Simulation summary

1. ordered GeS0.75Se1.25(100) slab [C2], film 10.2 angstroms in thickness: DFT-PBE ionization potential (IP) 5.65 eV
2. wurtzite Si0.5Ge0.5(10-10) slab, 13.6-Å-thick slab passivated with hydrogen: DFT-r2SCAN ionization potential (IP) 4.44 eV
3. N2 Sc1 Y1(110) slab [P4/mmm], film 7.1 angstroms in thickness: HSE03 ionization potential (IP) 3.59 eV
4. CsBrF6 [R-3], (11-20) surface, 8.0 Å film: HSE06@PBE ionization potential (IP) 9.23 eV
5. Al1 Sb1(110) slab, film 10.9 angstroms in thickness: DFT-PBE ionization potential (IP) 4.84 eV [experimental value: ionisation energy = 5.15 eV (single crystal, (110) face, photoelectric threshold)]
6. monoclinic GaTe [C2/m], isolated sheet, number of layers: 2: DFT (LDA) ionization potential (IP) 5.12 eV [experimental value: GaTe (C2/m): ionisation energy = 4.95 eV]
7. Al1 B1 N2(11-20) slab [R3m], film 4.3 angstroms in thickness: rSCAN ionization potential (IP) 5.04 eV
8. ordered GaP0.2As0.8(11-20) slab [R3m], film 4.0 angstroms in thickness: DFT-PBEsol ionization potential (IP) 5.29 eV
9. Ge2 Pb1 Si1(100) slab [Pmn21], film 8.4 angstroms in thickness: DFT-r2SCAN ionization potential (IP) 4.76 eV
10. Al1 As6 Ga5(010) slab [Cm], film 18.3 angstroms in thickness: HSE06@PBE ionization potential (IP) 5.32 eV
11. ordered Ba0.5Sr0.5O2(100) slab [Pmn21], film 10.1 angstroms in thickness: HSE06@PBE ionization potential (IP) 4.71 eV
12. ordered Mg0.25Cd0.75O(010) slab [Cm], film 5.3 angstroms in thickness: DFT-PBE ionization potential (IP) 5.70 eV
13. InGaN2 [P3m1], (11-20) surface, 8.4 Å film: PBE+D4 ionization potential (IP) 5.35 eV
14. ordered SrSe0.5S0.5(110) slab [P4/mmm], film 12.4 angstroms in thickness: DFT-PBE ionization potential (IP) 4.59 eV
15. zinc-blende GaN [F-43m], (110) surface, 4.8 Å film: PW91 ionization potential (IP) 5.62 eV [experimental value: GaN (P63mc): ionisation energy = 7.5 eV (p-type; sum of electron affinity and band gap)]
16. Bi1 Ge1 Sc1 Te4 [R3m], isolated sheet, 1-layer: DFT (LDA) (remark: doubtful) ionization potential (IP) 4.76 eV
17. ordered Li2S0.5Se0.5(11-20) slab [R-3m], film 6.2 angstroms in thickness: DFT-PBE ionization potential (IP) 5.24 eV
18. Sn5C4Ge [R3m], (11-20) surface, 3.7 Å film: DFT-PBEsol ionization potential (IP) 4.97 eV
19. ordered In0.5Ga0.5Sb(11-20) slab [P3m1], film 6.7 angstroms in thickness: DFT-PBEsol ionization potential (IP) 4.93 eV
20. ordered Ge0.75Si0.25(11-20) slab [R3m], 9.9-Å-thick slab passivated with hydrogen: DFT (LDA) ionization potential (IP) 4.52 eV
21. ordered Ge0.5Sn0.5S0.5Se0.5(11-20) slab [R3m], film 8.0 angstroms in thickness: DFT (LDA) ionization potential (IP) 4.89 eV
22. ZrO2 [Pca21], (100) surface, 13.1 Å film: DFT-r2SCAN ionization potential (IP) 7.55 eV
23. O2 Pb1 Sn1 [P21/m], isolated sheet, 1-layer: rev-vdW-DF2 ionization potential (IP) 4.85 eV
24. Ge1 Te1(001) slab [Pnma], film 8.5 angstroms in thickness: DFT-PBE ionization potential (IP) 4.63 eV